Crystal, Space group, System, Method, ΔEf [eV]
ordered Sn0.5Ge0.5O2, Cmmm, "neutral lithium at an interstitial site (Li(i)), 24-atom supercell, referenced to the pure elements", PBEsol, -0.53